{"formula": "tetragonal ordered Hf0.5Ti0.5In", "sg": "P4/mmm", "xc": "DFT-r2SCAN", "electrons per atom (filled shells, Hf 5d)": 3.1, "band centre from the Fermi level (filled shells, Hf 5d) [eV]": -1.88, "electrons per atom (filled shells, Ti 3d)": 2.9, "band centre from the Fermi level (filled shells, Ti 3d) [eV]": -1.44, "electrons per atom (filled shells, In 5s)": 1.0, "band centre from the Fermi level (filled shells, In 5s) [eV]": -6.40}